Computed values

According to r2SCAN, the copper silicide Cu$_{3}$Si (P6$_{3}$/mmc) has an rms Fermi velocity of 9.44 10⁵ m/s, a plasma frequency ω$_{p}$ along a of 6.83 eV, a b-axis plasma frequency of 6.83 eV and a plasma energy along the c direction of 7.59 eV.

At the r2SCAN+rVV10 level, zinc-blende BeTe(1 1 0) (atoms: as cut) shows an ionization potential (semilocal DFT) of 5.06 eV and a CBM depth below vacuum (semi-local functional) of 2.75 eV.

At the r2SCAN+rVV10 level, the (0 1 3) surface plane of zirconium iron phosphide ZrFeP (Pnma) shows a γ$_{surf}$ of 2.13 J/m^2.

At the r2SCAN, against HSE06's band edges level, $\mathrm{Br_{i}}$ in n = 3 Ruddlesden–Popper Sr$_{4}$Ti$_{3}$O$_{10}$ shows a donor ionisation energy (E$_{C}$ − E$_{D}$) of 1.59 eV, an acceptor energy level E$_{A}$ measured from the top of the valence band of 1.77 eV and a deepest defect transition level, from the nearer of the VBM and CBM of 1.59 eV.

According to r2SCAN+rVV10, Te$_{5}$O$_{4}$F$_{22}$(0 0 1) (I4$_{1}$/a) has a γ$_{surf}$ of 0.10 J/m^2.

At the r2SCAN level, the thorium niobium carbide ThNbC$_{2}$ (R-3m) shows a magnetization M of 0.00 μB per atom.

At the r2SCAN+rVV10 level, the barium samarium sulfide BaSm$_{2}$S$_{4}$ (Pnma) (remark: 4f moments left out) shows a magnetization M of 0.00 μB per atom.

According to HSE06, Ga10Sn2O19 (Cmc21) has a ΔE$_{f}$ of -1.82 eV per atom.

According to r2SCAN, the thorium silicide Th$_{5}$Si$_{4}$ (P4$_{1}$2$_{1}$2) has a magnetization M of 0.00 μB per atom.

According to r2SCAN+rVV10, Ba4Sb4Se11 (Pnnm) has a cell volume per atom of 30.3 A^3/atom.

At the r2SCAN, on the structure from r2SCAN+rVV10 level, LiInO2 (R-3m) shows an ε$_{∞}$ (r2SCAN) of 3.79.

At the r2SCAN level, the barium tin sulfide BaSn$_{2}$S$_{5}$ (Pccn) shows an incompressibility of 35 GPa.